When the etch step (*O)2SiF2 + COF2(g) → (*O)SiF3 + *OCOF (COF2 breaking the Si-O back bond) on a-SiO2 with 4.1 F atoms/nm² (reacting Si: initial d(Si-F) = 1.56, 1.58 Å, d(Si-O) = 1.60, 1.61 Å, 1.61 Å bond broken, 1.45 nm² supercell) is calculated with RPBE//r2SCAN+rVV10 (remark: r2SCAN+rVV10 missed its lab check on barriers; one patch of a glass that a learned potential made; one site of one small amorphous model; the surface is metastable, as it has a lower form), the E_act (adsorbed reactants → TS) is 2.03 eV, the energy of the transition state with respect to the infinitely separated reactants is 2.32 eV, the reverse barrier is 1.77 eV and the E_a,overall (largest value of later-state energy minus earlier-state energy) is 2.32 eV.